Calculated properties

- α-cristobalite SiO2(101) with 4.9 single silanols per nm², band of the bend of OH bonded to Si (mixed with the Si-O stretch of OH bonded to Si; the lower in wavenumber of 2 such; 3 modes per cell) at the reacting site before the step O-MoOCl3* + H → O-MoOCl2* + HCl (earlier: MoOCl4 binds at O-H and loses Cl as HCl), 1.6 nm² cell: r2SCAN+rVV10 (remark: such values missed their lab check in r2SCAN+rVV10) ω$_{harm}$ (lowest mode of the band) 865 1/cm, highest harmonic frequency in the band 894 1/cm, harmonic vibrational wavenumber for light polarised along the surface normal 892 1/cm, harmonic vibrational frequency (E ∥ surface) 878 1/cm
- p(2×2) buckled-dimer reconstruction of clean Si(100), band of the symmetric C-H stretch of CH3 bonded to N (5 modes per cell) at the reacting site after the step HfCp(NMe2)3 → Hf(C5H5)(NMe2)2* + NMe2*, lateral cell size 1.2 nm²: r2SCAN+rVV10 (remark: the product may have lower forms) ω$_{harm}$ (lowest mode of the band) 2933 1/cm, highest harmonic frequency in the band 2983 1/cm, harmonic vibrational wavenumber for light polarised along the surface normal 2946 1/cm, harmonic vibrational frequency (E ∥ surface) 2955 1/cm
- bare W(110), band of the skeletal bend at C bonded to three C and Ru (the 3rd highest in wavenumber of 3 such; 2 modes per cell) at the reacting site after the step Ru(dmbd)(CO)3 → Ru(dmbd)(CO)2* + CO* (dmbd = 2,3-dimethylbutadiene), 1.1 nm² cell: r2SCAN+rVV10 (remark: such values missed their lab check in r2SCAN+rVV10; the product may have lower forms) ω$_{harm}$ (lowest mode of the band) 437 1/cm, highest harmonic frequency in the band 447 1/cm
- pristine Mo(110) slab, band of the bend of CH bonded to two C and two Mo (mixed with the C-C stretch of CH bonded to two C and two Mo; the 6th highest in wavenumber of 7 such; 4 modes per cell) at the reacting site before the step C5H5* + H* → CpH (earlier: CpH dissociates at a bond to H), lateral cell size 1.1 nm²: r2SCAN+rVV10 (remark: such values missed their lab check in r2SCAN+rVV10) ω$_{harm}$ (lowest mode of the band) 879 1/cm, highest harmonic frequency in the band 933 1/cm
- p(2×2) buckled-dimer reconstruction of clean Ge(100), band of the symmetric C-H stretch of CH3 bonded to N (5 modes per cell) at the reacting site after the step Hf(NMe2)4 → Hf(NMe2)3* + NMe2*, lateral cell size 1.3 nm²: r2SCAN+rVV10 (remark: the product may have lower forms) ω$_{harm}$ (lowest mode of the band) 2944 1/cm, highest harmonic frequency in the band 2967 1/cm
- hydroxylated (111) surface of bixbyite Y$_2$O$_3$ with a bridging OH density of 3.1 nm⁻², band of the antisymmetric Mo-O stretch of O bonded to Mo and Y (2 modes per cell) at the reacting site after the step O-H* + MoO2Cl2 → O-MoO2Cl* + HCl, lateral cell size 1.9 nm²: r2SCAN+rVV10 (remark: such values missed their lab check in r2SCAN+rVV10; the product may have lower forms) ω$_{harm}$ (lowest mode of the band) 904 1/cm, highest harmonic frequency in the band 918 1/cm, harmonic vibrational wavenumber for light polarised along the surface normal 917 1/cm, harmonic vibrational frequency (E ∥ surface) 910 1/cm
- β-Si$_3$N$_4$(0001) with 6.0 NH$_2$/nm² and 6.0 NH/nm², band of the antisymmetric Hf-N stretch of NH2 bonded to Hf (2 modes per cell) at the reacting site after the step N-HfCl(NH2)2* + NH3 → N-Hf(NH2)3* + HCl (earlier: HfCl4 binds at N-H and loses Cl as HCl, then NH3 replaces the grafted group's Cl with NH2, releasing HCl (twice)), lateral cell size 1.5 nm²: r2SCAN+rVV10 (remark: such values missed their lab check in r2SCAN+rVV10; the product may have lower forms; less sure, as it couples to atoms that were held) ω$_{harm}$ (lowest mode of the band) 496 1/cm, highest harmonic frequency in the band 522 1/cm, harmonic vibrational wavenumber for light polarised along the surface normal 496 1/cm, harmonic vibrational frequency (E ∥ surface) 518 1/cm
- bare Ir(111), band of the symmetric C-H stretch of CH3 bonded to N (5 modes per cell) at the reacting site after the step Hf(NMe2)4 → Hf(NMe2)3* + NMe2*, 1.0 nm² cell: r2SCAN+rVV10 (remark: such values missed their lab check in r2SCAN+rVV10; the product may have lower forms) ω$_{harm}$ (lowest mode of the band) 2897 1/cm, highest harmonic frequency in the band 2929 1/cm
- pristine Al(111) slab, band of the scissor of CH2 bonded to C and Ru (mixed with the C-C stretch of CH2 bonded to C and Ru; 2 modes per cell) at the reacting site after the step Ru(dmbd)(CO)3 → Ru(dmbd)(CO)2* + CO* (dmbd = 2,3-dimethylbutadiene), lateral cell size 1.1 nm²: r2SCAN+rVV10 (remark: such values missed their lab check in r2SCAN+rVV10; the product may have lower forms) ω$_{harm}$ (lowest mode of the band) 1492 1/cm, highest harmonic frequency in the band 1510 1/cm